Computed values

HSE run on ordered Sc0.5In0.5N (space group I4_1/amd) finished: computed band-gap energy = 2.45 eV
RS-DDH run on Sc6InYN8 (space group R3m) finished: computed band-gap energy = 1.00 eV
GGA-PBEsol run on PtNi4 (space group I4/m), -4.5% strain along [110], no Poisson relaxation finished: computed band-gap energy = 0.00 eV
HSE run on Cu2Al3 (space group P-3m1), +3.6% shear strain between [11-20] and [0001] finished: computed band-gap energy = 0.00 eV
r2SCAN+D3(BJ) run on AcScSO6 (space group P312) finished: computed band-gap energy = 3.12 eV
r2SCAN+rVV10+SOC run on Ba2LuPO6 (space group Fm-3m), +0.8% (001) biaxial strain finished: computed band-gap energy = 5.20 eV
HSE run on CuCd2InS4 (space group I-42m) finished: computed band-gap energy = 1.50 eV
HSE06+D3 run on TiP2O6F2 (space group P-3m1), +1.5% biaxial (0001) strain at constant perpendicular cell length finished: computed band-gap energy = 3.99 eV
HSE run on AlVO4 (space group P2/c) finished: computed band-gap energy = 2.89 eV
r²SCAN run on Cu2SiSe3 (space group Cc) finished: computed band-gap energy = 0.68 eV
GGA-PBEsol run on LaSeO3F (space group P-1), uniaxial strain ∥ [001]: -1.5% finished: computed band-gap energy = 4.06 eV
TM run on GaAlNAs (space group P3m1) finished: computed band-gap energy = 0.00 eV
MGGAC run on Hf3Se4Te2 (space group C2/m), -3% (100) biaxial strain (remark: doubtful: so small a gap may close between the k-points) finished: computed band-gap energy = 0.04 eV
OFR2 run on C5P4 (space group R3c), P = 1.5 GPa finished: computed band-gap energy = 2.18 eV
HSE run on OsSi4P4 (space group P1) finished: computed band-gap energy = 2.12 eV
r2SCAN+D3(BJ) run on B19 WIr finished: computed band-gap energy = 0.00 eV